Within DFT (PBE), TiW3Al2C2 (space group P-3m1) (P-3m1 order with 0% unlike pairs) (remark: doubtful: it includes the strain energy of another functional's geometry) is found to have an energy relative to the P3m1 order of 49.61 meV/atom.
Within SevenNet-0 (machine-learned potential), Pt₃Se₄Te₂ (space group P-3m1) (ordered P-3m1 structure with 33% unlike-atom pairs) (remark: doubtful: it includes the strain energy of another functional's geometry) is found to have an energy relative to the P3m1 order of 6.158 meV/atom.
FeCoO2 (space group R-3m) was studied in PET-OMat-S (machine-learned potential) (remark: doubtful: it relaxed to a cell whose proportions differ from the given one's by over 8%), where its energy relative to the P3m1 order equals -0.282 meV/atom.
N₂TaV (space group P-6m2) (ordered P-6m2 structure with 100% unlike-atom pairs) was studied in SCAN (remark: doubtful: it includes the strain energy of another functional's geometry), where its energy relative to the P3m1 order equals -8.256 meV/atom.
CsRbSnF6 (space group P-3m1) (P-3m1 order with 100% unlike pairs) was studied in DFT (PBE) (remark: doubtful: it includes the strain energy of another functional's geometry), where its energy relative to the P3m1 order equals 0.037 meV/atom.
Mo₂S₃Se (space group P-6m2) (ordered P-6m2 structure with 20% unlike-atom pairs) was studied in DFT-LDA (remark: doubtful: it includes the strain energy of another functional's geometry), where its energy relative to the P3m1 order equals 0.792 meV/atom.
C₃NbTaV (space group P-3m1) (ordered P-3m1 structure with 33% unlike-atom pairs) was studied in rSCAN (remark: doubtful: it includes the strain energy of another functional's geometry), where its energy relative to the P3m1 order equals -1.194 meV/atom.
Within DFT-LDA, AlPSb₂Te₅ (space group P-3m1) (ordered P-3m1 structure with 0% unlike-atom pairs) (remark: doubtful: it includes the strain energy of another functional's geometry) is found to have an energy relative to the P3m1 order of -1.507 meV/atom.
S₂Se₄Sn₃ (space group P-3m1) (ordered P-3m1 structure with 17% unlike-atom pairs) was studied in PBE+D3(BJ), where its energy relative to the P3m1 order equals -2.129 meV/atom.
Within PBE+D3(BJ), MoSSe (space group P-6m2) (ordered P-6m2 structure with 30% unlike-atom pairs) is found to have an energy relative to the P3m1 order of 1.188 meV/atom.
C₃HfNbTa (space group P-3m1) (ordered P-3m1 structure with 0% unlike-atom pairs) was studied in PW91 (remark: doubtful: it includes the strain energy of another functional's geometry), where its energy relative to the P3m1 order equals 9.272 meV/atom.
Within revPBE, GaInN₂ (space group Cm) (remark: doubtful: it includes the strain energy of another functional's geometry) is found to have an energy relative to the P3m1 order of -12.04 meV/atom.